First-principles data

We ran r²SCAN+rVV10 on a Cu(111) coating on scheelite-type LiYF$_{4}$(112) (remark: this method failed a lab check: a work of adhesion's change between two substrates) and found that its work of separation is 0.44 J/m², its work of adhesion (at most twice the metal's surface energy) is 0.44 J/m² and its contact angle is 140 degrees.
We ran r2SCAN meta-GGA on crystalline NbRh in contact with amorphous HfO$_{2}$, with 7 O/nm² at the interface (remark: a learned potential made the glass) and found that its work function of the parted electrode is 5.341 eV and its unrelaxed work of separation is 3.686 J/m².
We ran r²SCAN+rVV10 on bilayer ZnAs2O4 and found that its work of separation is 0.356 J/m², its shear stiffness is 24.1 GPa/nm and its gap between the layers' outermost nuclei is 2.928 Å.
When the F$\bar{4}$3m CuBr(110)/Fd$\bar{3}$m Si(110) heterojunction, coincidence cell 3 is calculated with r²SCAN+rVV10 with dielectric-dependent hybrid r²SCAN band edges (remark: this method missed its lab check), the valence offset (film less substrate) is -0.99 eV and the conduction offset (film less substrate) is 0.57 eV.